Simulation summary

Ba$_{2}$PdTiO$_{6}$ (Fm$\bar{3}$m, No. 225), holes
functional: HSE06 with spin–orbit coupling
largest ratio of power factor to scattering time at 300 K: 24 ×10¹⁰ W/(m K² s)
largest ratio of power factor to scattering time at 600 K: 54 ×10¹⁰ W/(m K² s)
largest ratio of power factor to scattering time at 900 K: 65 ×10¹⁰ W/(m K² s)

Y$_{4}$Sb$_{3}$Te (Pmmm, No. 47)
functional: r2SCAN meta-GGA
ω$_{p}$: 3.5 eV
square root of the mean-square Fermi velocity: 0.75 ×10⁶ m/s
DOS at E$_{F}$ summed over both spin channels: 0.25 per eV per atom
dimensionless electron–phonon coupling (EPC) strength λ: 0.17
transport electron-phonon coupling constant: 0.22
phonon energy at which the cumulative transport electron-phonon coupling reaches half its total: 17 meV